Q: What does HSE06 give for RbCaBrCl2 in P4mm, No. 99?
A: The computed E_g is 5.96 eV.

Q: What does r2SCAN+U+rVV10 give for NaNiWCl6 in P2221?
A: The computed E_g is 3.04 eV.

Q: What does HSE06 give for KAg2PSe4 in I-42m, No. 121?
A: The computed E_g is 1.22 eV.

Q: What does r2SCAN give for LaAcNiO4 in Cmc21, No. 36?
A: The computed E_g is 1.86 eV.

Task: estimate the GW (G₀W₀@r2SCAN) result for BaB2O4 in Aea2, No. 41 (start: r²SCAN).
Answer: computed E_g 7.62 eV
In experiments on BaB2O4 (β, R3c), the band gap is 6.2 eV (single crystal, 298 K, direct).

Q: What does PBE give for EuGa2 in Imma?
A: The computed E_g is 0.00 eV.

Q: What does r2SCAN give for Bi2Th3O6Se3 in P-3m1, No. 164?
A: The computed E_g is 1.51 eV.

Q: What does r2SCAN+D4 give for LiIr2O3(OH)3 in Cm, No. 8?
A: The computed E_g is 0.35 eV.